(10$\bar{1}$4)-oriented Y$_{2}$CS surface in R$\bar{3}$m, rhombohedral, terminated by Y over CS, from the bulk band edges by r²SCAN => ionization potential (IP) 3.62 eV
(001)-oriented PtSnS$_{4}$ surface in P2/m, monoclinic, terminated by S over S and PtSn, from the bulk band edges by r2SCAN+rVV10 => ionization potential (IP) 6.30 eV
(10$\bar{1}$0)-oriented Sc$_{7}$Cl$_{12}$ surface in R3, rhombohedral, terminated by Cl over Cl, Cl (out of ScCl), Sc, Cl, Sc, Cl, Cl, Sc and Sc, from the bulk band edges by HSE => ionization potential (IP) 4.62 eV
SrErCuS3 in Cmcm, (130) surface, ending in Cu over SrS, from the bulk band edges by r²SCAN (remark: 4f levels left out) => ionization potential (IP) 4.18 eV
calcium pyrotantalate (Ca$_{2}$Ta$_{2}$O$_{7}$) in C2/m, monoclinic, (010) face, terminated by Ca over 2 O, from the bulk band edges by HSE => ionization potential (IP) 7.01 eV
(110)-oriented β-lead tellurite surface, terminated by half a plane of Pb$_{2}$Te$_{2}$ over 2 O, from the bulk band edges by HSE => ionization potential (IP) 6.39 eV
(10$\bar{1}$)-oriented Ta$_{12}$MoO$_{33}$ surface in C2, monoclinic, terminated by O over half a plane of Ta, half a plane of O, O (out of 3 O), half a plane of Ta, 2 O (out of 3 O), half a plane of O, half a plane of Ta and O, from the bulk band edges by r²SCAN => ionization potential (IP) 6.06 eV
Na3GeTe3 in P21/c, (011) surface, ending in Na over Na, from the bulk band edges by HSE => ionization potential (IP) 4.48 eV
(100)-oriented Y$_{2}$Cu$_{2}$O$_{5}$ surface in Pna2$_{1}$, orthorhombic, terminated by half a plane of O over Cu, Y, half a plane of O and O, from the bulk band edges by r²SCAN => ionization potential (IP) 5.66 eV
potassium tetraamidozincate (K$_{2}$Zn(NH$_{2}$)$_{4}$) in P$\bar{1}$, triclinic, (001) face, terminated by H over H, from the bulk band edges by r²SCAN => ionization potential (IP) 4.13 eV
Na2Mn3Cl8 in R-3m, (11-23) surface, ending in 0.5 Cl (out of 2 Cl) over half a plane of Mn, 1.5 Cl (out of 2 Cl) and Cl, from the bulk band edges by HSE => ionization potential (IP) 7.62 eV
(010)-oriented Gd$_{2}$IrO$_{6}$ surface in P2$_{1}$2$_{1}$2$_{1}$, orthorhombic, terminated by Gd over O, from the bulk band edges by HSE => ionization potential (IP) 5.23 eV